At the r2SCAN level, boron at the coincidence-lattice interface between Ru(0001) and the Ta-terminated (0001) face of WC-type TaN (solute replacing Ru, d = 1.2 Å from the interface plane, solute density 1/1.01 nm⁻², coincidence cell 16:13, twist 13.9°, ε(TaN) = 2.2%, 2.2%) (remark: not checked against measurements; an idealized interface, with no sites tried inside the TaN) shows a segregation energy relative to an interstitial site in bulk Ru (negative = favorable segregation) of -0.77 eV.
According to PBEsol, interfacial O in the Ru(0001)/Ti-TiN(111) coincidence interface (Ti-terminated TiN) (interfacial solute density of one atom per 1.01 nm², 16:13 surface cells in coincidence at 13.9°, TiN side strained by 0.3% and 0.3%) (remark: not checked against measurements; an idealized interface, with no sites tried inside the TiN) has a lowest segregation energy, referenced to an interstitial site in bulk Ru (negative values favour segregation) of -3.73 eV.
At the r2SCAN level, C impurity at the (11-21) symmetric tilt boundary with [1-100] tilt axis in hexagonal close-packed Ru (replacing Ru at the most open boundary site, coverage of one solute atom per 0.84 nm²) (remark: this method missed its lab check; the solute relaxes over 1 Å off that site) shows a segregation energy relative to an interstitial site in bulk Ru (negative = favorable segregation) of 0.79 eV.
According to PBEsol, the Ru(0001)/Ti(0001) coincidence interface with a solute O atom (1 solute per 1.01 nm², 16:13 surface unit cell match, twist angle 13.9°, Ti strain 2.2% and 2.2%) (remark: not checked against measurements; an idealized interface, with no sites tried inside the Ti; a lower structure may exist) has a lowest segregation energy, referenced to an interstitial site in bulk Ru (negative values favour segregation) of -6.01 eV.
At the r2SCAN level, the Ru(0001)/β-Si3N4(0001) CSL heterointerface containing H (interfacial solute density of one atom per 1.58 nm², 25:3 surface cells in coincidence at 30°, Si3N4 side strained by 2.6% and 2.6%) (remark: not checked against measurements; an idealized interface, with no sites tried inside the Si3N4) shows a lowest segregation energy, referenced to an interstitial site in bulk Ru (negative values favour segregation) of -0.70 eV.
At the r2SCAN level, O at the coincidence interface of Ru(0001) with O-terminated α-quartz SiO2(0001) (energetically preferred interstitial site, solute coverage of one atom per 0.82 nm², surface unit cells matched 13:4, relative rotation 13.9°, -0.9% and -0.9% strain on SiO2) (remark: not checked against measurements; an idealized interface, with no sites tried inside the SiO2) shows a segregation energy relative to an interstitial site in bulk Ru (negative = favorable segregation) of -3.42 eV.
At the RPBE level, H solute at the Ru(0001)∥bcc-Ta(110) CSL interface (1 solute per 0.76 nm², 6:5 surface unit cell match, twist angle 19.5°, Ta strain 0.2% and -1.8%) (remark: not checked against measurements; an idealized interface, with no sites tried inside the Ta) shows a lowest segregation energy, referenced to an interstitial site in bulk Ru (negative values favour segregation) of -0.54 eV.